Calculated properties

Calculations on Si(SiH3)3-Cl + OH⁻ (Si-Cl cleavage in water, cluster model of halogen-etched Si) (2 further explicit waters, etchant at 1 mol/L, direct path with no adduct) with DLPNO-CCSD(T)/CBS//B3LYP-D4 plus ωB97M-V/SMD solvation (remark: this method missed its lab check) yield a Gibbs energy of the reactant complex relative to the separated reactants (25 °C) of 34.6 kJ/mol and a Gibbs energy of the product complex relative to the separated reactants (25 °C) of -84.2 kJ/mol.
With DD-PBE0 on HSE06 geometries, we obtain for the tantalum–lanthanum complex (Ta_Zr–La_Zr) in baddeleyite (O2Zr) (charge -1, spin 1/2, about C1 symmetry, nucleus: Zr with 7 O at 2.05 to 2.27 Å, 3.41 Å from the atom with the most spin) (remark: hardly checked against measurements for such a metal; the isotropic part is numerically unsure by about 3 MHz; the isotropic part lacks core polarization) an isotropic ⁹¹Zr hyperfine coupling a of -13.0 MHz.
Calculations on a Ga atom (bonded to 4 O; 2.22 Å from the defect) at an O vacancy (charge +2; the missing O was bonded to 3 Ga; nearest metals Ga at 1.8 Å, Ga at 2.2 Å, Ga at 2.5 Å, Zn at 2.9 Å and Zn at 3.8 Å) in amorphous Ga-Zn oxide (Ga:Zn = 1:1) with LAK on r²SCAN geometries (remark: such values missed their lab check; a learned potential made the glass; includes a lasting rearrangement of the glass) yield a quadrupole coupling C_Q of ⁷¹Ga of 30.8 MHz.
Calculations on the gas-phase dissociation SiCl3(hmds)⁻ → SiCl3 + hmds⁻ (hmds: bis(trimethylsilyl)amido) with ωB97M-V//ωB97X-D3(BJ) (remark: not checked against measurements) yield a dissociation energy at 0 K of 2.68 eV.